{"formula": "m-ZrO2", "case": "Cr substituting for Zr, charge +1, spin 1/2, about C1 symmetry, nucleus: Zr with 7 O at 2.03 to 2.30 Å, 3.13 Å from the atom with the most spin", "xc": "PBEsol on HSE06 geometries", "remark": "not checked against measurements", "quadrupolar coupling constant of ⁹¹Zr [MHz]": -22.6}
{"formula": "HfZrO4", "sg": "Pc", "case": "Al on Zr's site next to Al on Zr's site, polar orthorhombic phase, Hf and Zr in alternate (001) planes, charge -1, spin 1/2, about C1 symmetry, nucleus: Zr with 7 O at 2.04 to 2.32 Å, 3.55 Å from the atom with the most spin", "xc": "DD-PBE0 on HSE06 geometries", "remark": "this charge is never the stable one", "quadrupolar coupling constant of ⁹¹Zr [MHz]": -21.1, "site spin magnetisation (Voronoi-cell integration) [electrons]": 0.001}